DFT results

- ordered Ga0.5Al0.5N (R-3m): DFT-PBEsol elastic constant C33 588.1 GPa, elastic constant C44 147.7 GPa, Poisson's ratio (Hill average) 0.210, longitudinal speed of sound in a polycrystal 9.122 km/s, transverse speed of sound in a polycrystal 5.525 km/s, elastic Debye temperature 878.5 K